DFT results

crystal  space group  system  method  remark  formation enthalpy [eV]
MgTiTa2O8  C2, no. 5  neutral missing Ta atom (8-fold site), 48-atom supercell, referenced to the pure elements  r2SCAN+D3(BJ)  doubtful  17.3
ordered WSe1.5Te0.5  P3m1, no. 156  neutral Se-on-Te antisite (site 1 of 2), 36-atom supercell, referenced to the pure elements  r2SCAN+rVV10  -  -1.0
V2AuS4  Imm2  neutral Au vacancy, 35-atom cell, from the pure elements  PBEsol  -  0.3
Mg4Rh7As6  Im-3m, no. 229  neutral missing Rh atom (4-fold site), 34-atom supercell, referenced to the pure elements  HSE06  doubtful: it includes the strain energy of another functional's geometry  1.9
WMoSn  I4/mmm, no. 139  neutral missing Sn atom, 30-atom supercell, referenced to the pure elements  HSE06  doubtful: it includes the strain energy of another functional's geometry  2.7
Al7P3As4  P1, no. 1  neutral As-on-P antisite (site 3 of 3), 28-atom supercell, referenced to the pure elements  HSE06  doubtful: it includes the strain energy of another functional's geometry  0.2
ordered Cd0.125Zn0.875O  P3m1, no. 156  neutral missing O atom (site 1 of 8), 48-atom supercell, referenced to the pure elements  r2SCAN  -  4.2
LaHfCo10  Pmmm, no. 47  neutral missing Co atom (site 3 of 5), 24-atom supercell, referenced to the pure elements  SOGGA  doubtful: it includes the strain energy of another functional's geometry  1.7
ordered Mg0.625Zn0.375O  P2/m, no. 10  neutral missing O atom (site 4 of 4), 32-atom supercell, referenced to the pure elements  MS0  doubtful: it includes the strain energy of another functional's geometry  5.8
Y3MnAl3Ge2  P-62m  neutral Y vacancy, 27-atom cell, from the pure elements  HSE06  not the ground state; doubtful: it includes the strain energy of another functional's geometry  2.9
Hf3TiN2  Amm2  neutral N vacancy (next to 4 Hf and 2 Ti), 24-atom cell, from the pure elements  PET-OMAD-S (machine-learned potential)  -  4.4
Ta2NbWSi8  P2/m, no. 10  neutral missing Ta atom (site 1 of 2), 24-atom supercell, referenced to the pure elements  rMS-RPBEl  doubtful: it includes the strain energy of another functional's geometry  4.5
Ca3Pd2Au  Cmmm  neutral Au vacancy, 24-atom cell, from the pure elements  PBEsol  -  1.4
Na2SO3  P-3, no. 147  neutral missing Na atom (site 3 of 3), 36-atom supercell, referenced to the pure elements  r2SCAN  -  3.8
SrLaPt2P2  P-3m1, no. 164  neutral Sr-on-La antisite, 24-atom supercell, referenced to the pure elements  HSE06  doubtful: it includes the strain energy of another functional's geometry  1.4
Sr3Au4Al2  C2/m, no. 12  neutral Au interstitial, 27-atom supercell, referenced to the pure elements  PET-OMat-S (machine-learned potential)  -  0.3
Ti7Al6  R-3m, no. 166  neutral missing Al atom, supercell of 52 atoms, under titanium-rich conditions  HSE06  doubtful: it includes the strain energy of another functional's geometry  1.6
Ge5C  P-3m1  neutral C vacancy, 36-atom cell, Ge-rich  r2SCAN  doubtful  0.7
Rb4Zn2PbSn  Amm2  neutral Sn interstitial, 32-atom cell, from the pure elements  PBEsol  doubtful  0.5
Ga2STe2  Imm2  neutral Ga-on-Te antisite, 35-atom cell, from the pure elements  PBEsol  -  1.8
In2Ga2PAs3  Pm  neutral As-on-In antisite (site 2 of 4), 32-atom cell, from the pure elements  PET-OMat-S (machine-learned potential)  -  1.4
MnCu4Sn  Cm, no. 8  neutral missing Sn atom, 36-atom supercell, referenced to the pure elements  PET-OMat-S (machine-learned potential)  -  1.6
TlFeF6  R-3, no. 148  neutral F interstitial, 32-atom supercell, referenced to the pure elements  PBEsol  -  -0.2
AgCuNiSn  P2_1/m, no. 11  neutral missing Cu atom, 32-atom supercell, referenced to the pure elements  PBEsol  -  0.1